Simulation summary

Crystal  Symmetry  Functional  Result
AuCm₃O₆  No. 2  DFT-HSE06  calculated least direct gap 2.86 eV; calculated band gap with spin-orbit coupling 2.32 eV
Np3Te4  I-43d  r²SCAN+rVV10  calculated band gap 0.00 eV
FrIn(SO4)2  C2/m  DFT-r2SCAN  energy above hull 0.0 meV/atom; density 4.39 g/cm³; formation energy with spin-orbit coupling -1.754 eV/atom
cubic GaV₄S₈  -  DFT-r2SCAN  wavelength (dip in reflectance) 400 nm; reflectance (dip in reflectance) 28 %